Q: What does optB86b-vdW on r2SCAN geometries give for Au in solid solution in zirconium(IV) carbide [Fm-3m, cubic] (rich limits from the elemental reference phases or the onset of spontaneous vacancy formation, neglecting secondary compound phases) (remark: the same calculation in r2SCAN missed its lab check)?
A: The equilibrium activation energy of diffusion by C vacancies, from its most stable site (Zr-rich) is 3.35 eV and the equilibrium activation energy of diffusion by C vacancies, from its most stable site (C-rich) is 4.54 eV.